Q: What does r²SCAN give for CuIn2GeO6 [Pna21]?
A: The volume per atom is 12 Å³/atom.

Task: estimate the r²SCAN result for ZnCoFe₂V₂O₁₀ [Pmn2₁].
Answer: volume per atom 13 Å³/atom

Q: What does r2SCAN+rVV10 give for Au₂CSe [P1]?
A: The volume per atom is 18 Å³/atom.

Q: What does r²SCAN give for ThFe2GaC [Cmcm]?
A: The volume per atom is 15 Å³/atom.

Task: estimate the r²SCAN result for ScMnSi [P-62m].
Answer: volume per atom 16 Å³/atom

Q: What does r²SCAN give for VCu [P4/mmm]?
A: The volume per atom is 13 Å³/atom.

Q: What does r²SCAN give for ordered Ga₀.₅Al₀.₅P [P4̄m2]?
A: The volume per atom is 20 Å³/atom.

Q: What does rev-vdW-DF2 give for ordered GeSe₀.₅S₀.₅ [Pmc2₁]?
A: The volume per atom is 22 Å³/atom.